{"compound": "tetragonal Ca5Sn2As", "space_group": "I4/mcm, no. 140", "method": "r2SCAN meta-GGA", "number of interstitial electrons per formula unit": 0.38}
{"compound": "orthorhombic CsHgPuSe3", "space_group": "Cmcm, no. 63", "method": "r2SCAN+rVV10", "avg. Bader vol. (Cs) [Å³]": 37.7, "avg. Bader vol. (Hg) [Å³]": 24.3, "avg. Bader vol. (Pu) [Å³]": 21.4, "avg. Bader vol. (Se) [Å³]": 35.6}